Simulation summary

Q: What does r2SCAN ΔSCF on r2SCAN+rVV10 geometries give for a surface Mg atom (bonded to 5 O, and to N of the adsorbate; 0.1 Å above the adsorbate-free surface's top heavy atom; one of 3 alike) beside intact adsorbed Zr(NEtMe)4 on bare MgO(100) surface (adsorption density 0.71 nm⁻²) (remark: its lab check passed, but had no case like this)?
A: The binding energy offset of the magnesium 2p3/2 photoemission peak from the substrate's own peak is 0.44 eV, the initial-state contribution to the Mg 2p3/2 core-level shift relative to the substrate peak is 0.43 eV and the final-state (screening) contribution to the Mg 2p3/2 binding energy shift from the substrate line is 0.01 eV.